Formula	Case	Functional	Remark	Adsorption energy of the pre-reaction complex (negative if exothermic) [eV]	ΔE (separated reactants → product) [eV]
(101) face of low cristobalite (SiO2) bearing 4.9 Cl atoms per nm²	etch step (*O)3SiCl + H2O(g) → (*O)2SiCl(OH) + *OH (H2O breaking the Si-O back bond), cell area 1.63 nm²	rev-vdW-DF2//r2SCAN+rVV10	not checked against measurements	-0.21	-0.07